First-principles data

PBE gives the (10-10) surface plane of trigonal TiNb2CN2 (space group P-3m1, trigonal) (slab thickness = 8.1 Å) a calculated band-gap energy of 0.0 eV.
PET-OMat-S (machine-learned potential) predicts that orthorhombic ZrNiGe2 (space group Pmn2_1, orthorhombic) has a cell volume per atom of 17 A^3/atom.
In the lab, bulk GaN (P63mc) shows a band gap of 3.42 eV (direct). HSE06 gives the (001) surface of rock-salt GaN (space group Fm-3m) (12.8 Å film) a calculated lowest direct bandgap of 2.709 eV.
In the lab, CdSiO3 (phase not stated) shows a formation enthalpy of -1189 kJ/mol (298 K). PBEsol predicts that CdSiO3 (space group C2/m) has an E_f of -1.9 eV atom⁻¹.
r2SCAN predicts that monoclinic Hf2CN (space group Pm, monoclinic) has a cell parameter a of 5.605 angstrom, a cell length b of 3.239 angstrom, a cell length c of 7.921 angstrom and an angle between the a and c axes of the conventional cell of 90.01 °.
r2SCAN predicts that Zr2Ti3N5 (space group R-3m) has a cell parameter a of 3.099 angstrom and a cell length c of 37.94 angstrom.
PBEsol gives Y_Zr in t-ZrO2 (sublattice concentration 1/8) a substitution energy of 2.2 eV.
PBE gives the (1 0 0) surface plane of tetragonal LiAuO (space group I4/mmm, tetragonal) (slab thickness = 9.2 Å) a surface energy σ of 1.6 J m-2.
PBEsol gives P_C in rhombohedral HfTiC (space group R3m, rhombohedral) (25% P doping, +0.5% biaxial strain in the (0001) plane) a mean density of states in a window of roughly ±0.4 eV centred on EF of 0.661 states/eV per atom.
PBEsol gives a neutral Ga-on-Al antisite (next to 6 Al and 6 Ga) in GaAl2 (space group C2/m) (36-atom cell, Ga-rich) a formation energy of 0.0 eV.
PET-OMat-S (machine-learned potential) gives V_Fe^0 in marcasite FeTe2 (Fe-rich limit, 24-atom supercell) a formation energy of 1.0 eV.
MACE-MPA-0+D3(BJ) (machine-learned potential) predicts that V_W^0 (site 2 of 3) in hexagonal ordered WS1.5Se0.5 (space group P-6m2, hexagonal) (36-atom cell, μi = μi(pure element)) has a formation energy of 3.7 eV.